First-principles data

Formula; Symmetry; System; Method; Result
Ta2Nb5; R-3m; -; r²SCAN; "ε″ (interband, 3 eV) 19; ε″ (interband, 5 eV) 24"
La4Cu; I4/m; -; r²SCAN; compression modulus 30 GPa
Sc2Pt12Ge7; P-6; -; r²SCAN; "average Bader volume per Sc atom 11.4 Å3; average Bader volume per Pt atom 19.4 Å3; average Bader volume per Ge atom 12.6 Å3"
Ni2PdCu9; P4/mmm; -; r²SCAN; "nickel 3d density of states at the Fermi energy per eV per nickel atom 0.64; palladium 4d density of states at the Fermi energy per eV per palladium atom 0.16; copper 3d density of states at the Fermi energy per eV per copper atom 0.18"
NdNiGa2; Cmmm; -; r²SCAN; compression modulus 98 GPa
FePd2Au; P4/mmm; -; r²SCAN; "elastic stiffness C11 219 GPa; elastic stiffness C12 127 GPa; elastic stiffness C13 159 GPa; elastic stiffness C33 196 GPa; elastic stiffness C44 75.8 GPa; elastic stiffness C66 50.9 GPa"
Mg3TaRh4; Pmmm; -; r²SCAN; "average QTAIM charge of Mg 1.59 e; average QTAIM charge of Ta 1.41 e; average QTAIM charge of Rh -1.54 e"
V3Cr3Sn2; R32; 119Sn Mössbauer parameters; r²SCAN; "isomeric shift of Sn referred to CaSnO3 or SnO2 1.45 mm/s; QS(Sn) -0.31 mm/s; V_zz(Sn) 3.73 ×10²¹ V/m²; quadrupole asymmetry parameter for tin 0.17"
LaAuZn2Al; Imm2; -; r²SCAN; "absolute value of the nuclear quadrupole coupling constant of aluminum 4.88 MHz; position of the highest-frequency peak in the aluminum NQR spectrum 1.41 MHz"
La2Cu4InAl3; P-4m2; -; r²SCAN; electronic DOS at the Fermi energy 0.67 per eV per atom
SrCa3Si2; Pmc21; -; r²SCAN; "V_zz(Sr) 3.32 ×10²¹ V/m²; quadrupole asymmetry parameter for strontium 0.41; absolute value of the nuclear quadrupole coupling constant of strontium 24.5 MHz; position of the highest-frequency peak in the strontium NQR spectrum 4.03 MHz"
ZrTi3In3; P63/m; -; r²SCAN; "ρλ along the worst axis 41.2 ×10⁻¹⁶ Ω m²; spin polarisation of the current 0.0 %"